Computed values

low-density a-InGaZnO4 model with ρ = 5.24 g·cm⁻³, In atom (bonded to 5 O; 3.67 Å from the defect) at interstitial H (charge -1; as H on metal; nearest metals Ga at 1.6 Å, Ga at 1.8 Å, Ga at 2.6 Å, Zn at 2.7 Å and Zn at 3.4 Å) | LAK on r²SCAN geometries (remark: such values missed their lab check, which had only other elements; a learned potential made the glass; usually not the lowest form at this charge) | quadrupole coupling C_Q of ¹¹⁵In: -290 MHz